Calculated properties

Calculations on Cr3Rh13 (Amm2) (at 16 GPa) with BLYP (remark: doubtful) yield a largest local spin magnetic moment μ<sub>spin</sub> of 0.833 Bohr magnetons.

Calculations on C10H10FeN4O10 (P-1) (at 3 GPa) with rVV10 yield a largest local spin magnetic moment μ<sub>spin</sub> of 3.482 Bohr magnetons.

With DD-RSH-CAM, we obtain for C<sub>12</sub>H<sub>12</sub>Cl<sub>4</sub>CuN<sub>2</sub> (#2) a largest local spin magnetic moment μ<sub>spin</sub> of 0.834 Bohr magnetons.

Calculations on Mg3NiO4 (Cmmm) with PBEsol+SOC yield a largest local spin magnetic moment μ<sub>spin</sub> of 1.532 Bohr magnetons and a largest orbital moment magnitude on any atom of 0.135 Bohr magnetons.

With HSE06, we obtain for Li<sub>2</sub>EuGeS<sub>4</sub> (#121) (biaxial ε<sub>∥</sub> = -0.75%, (100) plane) a largest local spin magnetic moment μ<sub>spin</sub> of 6.711 Bohr magnetons.

Calculations on Na<sub>3</sub>Mn<sub>2</sub>BiO<sub>6</sub> (#5) (biaxial ε<sub>∥</sub> = +1.5%, (001) plane) with r2SCAN yield a largest local spin magnetic moment μ<sub>spin</sub> of 3.677 Bohr magnetons, an elastic strain energy of 4.118 meV atom⁻¹ and a mean in-plane normal stress in the tension-positive convention of 3.653 GPa.

Calculations on SrCr<sub>2</sub>NiF<sub>8</sub> (#65) with PBEsol (remark: doubtful) yield a largest local spin magnetic moment μ<sub>spin</sub> of 3.017 Bohr magnetons.

Calculations on Mn<sub>5</sub>Pt (#65) (under +2.25% shear between [001] and [100]) with PBEsol (remark: doubtful: the result may have an error that comes from the set-up or the analysis) yield a largest local spin magnetic moment μ<sub>spin</sub> of 2.520 Bohr magnetons.